When a (1 0 0) slab of LaRhPdP2 (space group #129) (slab thickness = 8.4 Å) is calculated with DFT-r2SCAN, the average nearest-neighbour interatomic distance is 2.501 Å, the film thickness measured between the outermost atomic centers is 6.771 Å and the shortest interatomic contact is 2.277 Å. We ran DFT-HSE06 on a (11-20) slab of Mg2CdHgSe4 (space group #156) (slab thickness = 6.4 Å) and found that its average nearest-neighbour interatomic distance is 2.553 Å, its film thickness measured between the outermost atomic centers is 4.707 Å and its shortest interatomic contact is 2.487 Å. We ran DFT-r2SCAN on a (11-20) slab of BaSrPt (space group #156) (slab thickness = 8.8 Å) and found that its average nearest-neighbour interatomic distance is 2.942 Å, its film thickness measured between the outermost atomic centers is 6.908 Å and its shortest interatomic contact is 2.906 Å. We ran DFT-HSE06 on the (010) surface of Cd3SSe2 (space group Cc) (12.7 Å film) and found that its average nearest-neighbour interatomic distance is 2.549 Å, its film thickness measured between the outermost atomic centers is 11.11 Å and its shortest interatomic contact is 2.469 Å.